Computed values

rearranged model of NH₂- and NH-bearing amorphous Si₃N₄ with Br replacing NH₂ at an areal density of 3.4 nm⁻², reaction NH2(surface) + HBr(g) → Br(surface) + NH3(g), 1.16 nm² cell; rev-vdW-DF2//r2SCAN+rVV10 (remark: not checked against measurements; a rebuilt layer, which a real surface needn't reach; its edge-sharing tetrahedra may be unusually reactive; one patch of a glass that a learned potential made); mean reaction energy (from zero up to this coverage): -0.32 eV; mean reaction energy (from 2.6 per nm² up to this coverage): -0.24 eV
Pca2_1 HfO₂ (011) slab in vacuum (8 cation layers), polar axis c, at -1.5% biaxial strain, bare, faces named by its polarization as cut; r2SCAN+rVV10 (remark: not checked against measurements; the film left that phase as it relaxed, and what it became depends on the search); effective coordination number in cation layer 7 (counted from the polarization's positive face): 6.6; effective coordination number in cation layer 8 (counted from the polarization's positive face): 5.7
amorphous InGaZnO4 (cooled at 3 K/ps), O vacancy (charge +1; the missing O was bonded to 1 In, 1 Ga and 2 Zn; nearest metals In at 1.7 Å, Ga at 2.0 Å, Zn at 2.3 Å, Zn at 2.6 Å and Ga at 3.5 Å); HSE06 (remark: not checked against measurements; a learned potential made the glass); energy relative to the mean of the two neighbouring charge states (positive if this form is never stable): 0.86 eV
AlF on Mo(111), 1.2 nm² cell; optB88-vdW//rev-vdW-DF2 (remark: not checked against measurements); mean adsorption energy per adsorbate (negative if bound) (13.3 per nm²): -2.77 eV
clean Ge-terminated Si(001)-(2×1) (three Ge layers), reaction AsH3(g) → AsH2* + H* (dissociative adsorption) at the two atoms of one dimer (bare Ge and bare Ge), 2.36 nm² cell; RPBE//r2SCAN+rVV10 (remark: not checked against measurements); adsorption energy before reaction (negative if bound): -0.17 eV; reaction energy (from the separated reactants to the product): -0.93 eV
α-cristobalite SiO2(101) with 4.9 single silanols per nm², reaction O-Si(nPr)Cl2* + H2O → O-SiCl2(OH)* + C3H8 (co-reactant's ligand exchange; following O-H* + Si(nPr)Cl3 → O-Si(nPr)Cl2* + HCl; the grafted Si is bonded to one O of the surface), 1.63 nm² cell; ωB97M-V//r2SCAN+rVV10 (remark: r2SCAN+rVV10 missed its lab check on barriers; a higher saddle may lie on the way); activation barrier (from the adsorbed state): 2.38 eV; transition-state energy (relative to the separated reactants): 1.70 eV; reverse barrier (from the adsorbed products): 2.89 eV
(2×1) phase of Cl-covered Si(001), reaction SiH3(g) + Cl* → SiH3Cl(g) (abstraction by a radical) at a surface Si atom, 2.36 nm² cell; r2SCAN+rVV10; Si-Cl distance at the transition state (a bond that the reaction forms): 2.67 Å; Si-Cl distance at the transition state (a bond that the reaction breaks): 2.18 Å; lower bound on the transition state's imaginary frequency: 186 cm-1
the reaction O2* → 2 O* on Ru(0001) precovered with 11.8 O per nm², 1.02 nm² cell; harmonic transition-state theory on RPBE//rev-vdW-DF2; log10 of the forward rate constant in s⁻¹ (200 °C): 11.2; log10 of the forward rate constant in s⁻¹ (300 °C): 11.5; log10 of the forward rate constant in s⁻¹ (400 °C): 11.7; log10 of the backward rate constant in s⁻¹ (300 °C, per site at unit coverages): -10.6